* Ba3HfTiSnO9 (P3m1, #156): BLYP heat of formation -3.06 eV per atom
* LuCuO2 (R-3m), -1% biaxial strain in the (10-10) plane: MACE-MPA-0 (machine-learned potential) mean atomic volume 14.5 Å3/atom
* Pt6Cd3Ag (Pm, #6): PBEsol longitudinal acoustic velocity (polycrystalline average) 4.041 km s⁻¹, polycrystalline shear wave velocity 1.847 km s⁻¹, Debye temperature ΘD from the average sound velocity 245.8 K
* SrH2CaO2BrCl (Cm), on the lattice of SrH2PbO2BrCl: GW (G₀W₀@PBEsol) theoretical Eg (direct) 6.692 eV
* NaLi2BiCl6 (R3): PET-OMat-S (machine-learned potential) second-order elastic constant C44 6.16 GPa, Poisson's ratio (Voigt–Reuss–Hill average) 0.291, longitudinal acoustic velocity (polycrystalline average) 3.064 km s⁻¹, polycrystalline shear wave velocity 1.665 km s⁻¹, Debye temperature ΘD from the average sound velocity 190.4 K
* BaSrAg4Ge2Si2 (Amm2), +4.5% biaxial strain in the (001) plane, other dimensions held: SevenNet-l3i5 (machine-learned potential) wavenumber of the lowest-lying optical phonon at the Brillouin zone centre (negative if imaginary) 38.28 cm^-1
* L21 FeCo2Ga, uniaxial strain ε = +0.75% along [111]: HSE06 (remark: without LO-TO splitting) highest-frequency Γ mode without LO–TO splitting 253 cm^-1
* ordered BeZn2SeTe1.5S0.5 (Cm, #8): PET-OMat-S (machine-learned potential) heat of formation -0.57 eV per atom
* MgPb3Sn2S6 (P3m1, #156): HSE06 theoretical Eg (direct) 0.495 eV, harmonic mean of the directional hole effective masses 0.165 m0
* YLuAgO2 (I4mm, #107): PBEsol mean atomic volume 17.1 Å3/atom
* KAgZrF6 (P312): PBEsol (remark: without LO-TO splitting) highest-frequency Γ mode without LO–TO splitting 556 cm^-1
* CaGaAlSe2S2 (P21, #4), biaxially strained by +1.6% in the (010) plane: r2SCAN (remark: doubtful: two programs disagree under PBEsol) shortest Ga nearest-neighbour distance 2.275 Å